Computed values

PET-MAD (a learned potential) predicts that a (202̄1) grain boundary in Ru with a vacancy at the loose site in a 2-fold supercell has a GB segregation energy E_seg per defect of -0.149 eV, a grain boundary energy of 1.53 J/m² and a GB expansion e_GB of 0.371 angstrom. PET-MAD (a learned potential) gives a Σ = 13 (320) molybdenum grain boundary with S inserted in cavity 1, a second S in place of the loosely packed Mo atom and a monovacancy in place of the tightly packed one a GB segregation energy E_seg per defect of -1.76 eV and a GB expansion e_GB of 0.923 angstrom. PET-MAD (a learned potential) predicts that a Σ9(114) grain boundary in Cu with C in hole 1 and S for its roomy atom and its tight atom taken out has a GB segregation energy E_seg per defect of -0.298 eV, a grain boundary energy of 0.858 J/m² and a GB expansion e_GB of 1.07 angstrom. PET-MAD (a learned potential) predicts that Cu Σ11(113) GB + C (interstitial, site 1) has a GB segregation energy E_seg per defect of -0.0312 eV, a grain boundary energy of 0.297 J/m² and a GB expansion e_GB of 0.440 angstrom. PET-MAD (a learned potential) predicts that a Σ5(210) boundary in copper modeled in a 2-fold cell containing a roomy-site vacancy and sulfur in interstice 1 has a GB segregation energy E_seg per defect of -0.84 eV and a GB expansion e_GB of 1.11 angstrom. PET-MAD (a learned potential) gives the O-decorated (101̄1) grain boundary of Ru (interstitial site no. 1) a GB segregation energy E_seg per defect of -1.12 eV, a grain boundary energy of -0.962 J/m² and a GB expansion e_GB of 0.573 angstrom. PET-MAD (a learned potential) gives a (112̄2) ruthenium grain boundary with sulfur in interstice 1 and the compressed host atom removed a GB segregation energy E_seg per defect of -1.07 eV, a grain boundary energy of 0.62 J/m² and a GB expansion e_GB of 0.726 angstrom. PET-MAD (a learned potential) predicts that the Ir Σ19(331) GB + S (interstitial, site 1) has a GB segregation energy E_seg per defect of -2.37 eV and a GB expansion e_GB of 1.05 angstrom. PET-MAD (a learned potential) gives the P-doped Rh Σ5(210) GB (interstitial site 1) a GB segregation energy E_seg per defect of -2.37 eV, a grain boundary energy of -0.978 J/m² and a GB expansion e_GB of 0.856 angstrom. r2SCAN (VASP, on a learned potential's structure, mesh ang: 32) gives the P-doped W Σ5(310) GB (interstitial site 1) a GB segregation energy E_seg per defect of -3.06 eV. PET-MAD (a learned potential) gives a Ru (101̄1) grain boundary with C at interstitial site 1 and substitutional O at the tight site a GB segregation energy E_seg per defect of -0.627 eV, a grain boundary energy of -1.12 J/m² and a GB expansion e_GB of 1.11 angstrom. r2SCAN (VASP, on a learned potential's structure, mesh ang: 32) predicts that the C-decorated (101̄2) grain boundary of Ru (interstitial site no. 3) has a GB segregation energy E_seg per defect of -0.0828 eV. PET-MAD (a learned potential) gives a Σ3(112) grain boundary in Cu with S in hole 1 and O in hole 2 and O for its tight atom a GB segregation energy E_seg per defect of -0.556 eV, a grain boundary energy of -1.05 J/m² and a GB expansion e_GB of 2.08 angstrom. PET-MAD (a learned potential) gives a Σ3(112) grain boundary in Mo with C in hole 1 a GB segregation energy E_seg per defect of -1.33 eV, a grain boundary energy of -1.17 J/m² and a GB expansion e_GB of 0.457 angstrom. PET-MAD (a learned potential) gives a Σ5(210) grain boundary in Cu with its roomy atom taken out and its tight atom taken out, in a 2-fold cell a GB segregation energy E_seg per defect of -1.19 eV, a grain boundary energy of 0.973 J/m² and a GB expansion e_GB of 0.337 angstrom. r²SCAN predicts that the Cu Σ3(111) GB with interstitial O at site 2 has a GB segregation energy E_seg per defect of -0.0749 eV, a grain boundary energy of -0.187 J/m² and a GB expansion e_GB of 1.04 angstrom. PET-MAD (a learned potential) predicts that a Σ3(112) Ir grain boundary co-doped with H at interstitial position 1 and Si on the small-volume Ir site has a GB segregation energy E_seg per defect of -0.276 eV and a GB expansion e_GB of 0.979 angstrom. r2SCAN (our DFT code, on a learned potential's structure, mesh ang: 32) gives the W Σ19(116) GB with B segregated interstitially to both site 1 and site 2 a GB segregation energy E_seg per defect of -3.43 eV and a grain boundary energy of -0.766 J/m². PET-MAD (a learned potential) predicts that a (101̄4) grain boundary in Ru with O and S substituted at the large- and small-volume sites respectively has a GB segregation energy E_seg per defect of -1.48 eV, a grain boundary energy of -0.163 J/m² and a GB expansion e_GB of 1.21 angstrom. PET-MAD (a learned potential) predicts that a Σ3(112) grain boundary in Mo with its roomy atom taken out and its tight atom taken out, in a 4-fold cell has a GB segregation energy E_seg per defect of -0.0459 eV, a grain boundary energy of 2.30 J/m² and a GB expansion e_GB of 0.507 angstrom. PET-MAD (a learned potential) predicts that a Σ5(210) grain boundary in Ir with Si for its tight atom has a GB segregation energy E_seg per defect of -0.178 eV, a grain boundary energy of 1.23 J/m² and a GB expansion e_GB of 1.02 angstrom. PET-OMATPES (a learned potential) predicts that a Σ5(310) grain boundary in Co with B in hole 1 and H in hole 2 and H in hole 3 and Si for its tight atom has a GB segregation energy E_seg per defect of -0.766 eV, a grain boundary energy of -1.07 J/m² and a GB expansion e_GB of 0.872 angstrom. PET-MAD (a learned potential) gives a Σ3 twist (110) grain boundary in Co, second form, with its roomy atom taken out and its tight atom taken out a GB segregation energy E_seg per defect of -1.90 eV, a grain boundary energy of 1.14 J/m² and a GB expansion e_GB of 0.0698 angstrom. r²SCAN gives the vacancy-containing Ir Σ9(221) GB (host atom missing from the site with large free volume) a GB segregation energy E_seg per defect of -1.23 eV, a grain boundary energy of 1.46 J/m², a GB expansion e_GB of 0.412 angstrom and a specific resistance of 0.6888 fΩ m². PET-MAD (a learned potential) gives the F-decorated (112̄2) grain boundary of Ru (interstitial site no. 1) a GB segregation energy E_seg per defect of -0.448 eV, a grain boundary energy of 0.232 J/m² and a GB expansion e_GB of 0.447 angstrom. PET-MAD (a learned potential) gives a Σ9(114) grain boundary in Mo with O at interstitial site 1 and C at interstitial site 3 a GB segregation energy E_seg per defect of -1.86 eV, a grain boundary energy of -0.974 J/m² and a GB expansion e_GB of 0.698 angstrom. PET-MAD (a learned potential) gives the Mo Σ13(510) GB with co-segregated C (interstitial site 1) and S (tight substitutional site) a GB segregation energy E_seg per defect of -1.75 eV, a grain boundary energy of -0.528 J/m² and a GB expansion e_GB of 0.790 angstrom. PET-MAD (a learned potential) predicts that a (101̄4) grain boundary in Ru with C and S substituted at the large- and small-volume sites respectively has a GB segregation energy E_seg per defect of -0.211 eV, a grain boundary energy of 1.30 J/m² and a GB expansion e_GB of 1.34 angstrom.